tetragonal ordered Pt4CuZn0.5Hg0.5 [I4/mmm, #139] was studied in PBEsol, where its cell volume per atom equals 14.6 A^3/atom.
hexagonal NRu2 [P63/mmc, #194] was studied in HSE06, where its cell volume per atom equals 10.8 A^3/atom.
monoclinic ordered Sc0.25Ga0.25Al0.5N [Cm, #8] was studied in PBEsol, where its cell volume per atom equals 11.6 A^3/atom.
orthorhombic AlHg2KS4 [I222, #23] (pressure: 0.5 GPa) was studied in HSE06, where its cell volume per atom equals 26.2 A^3/atom.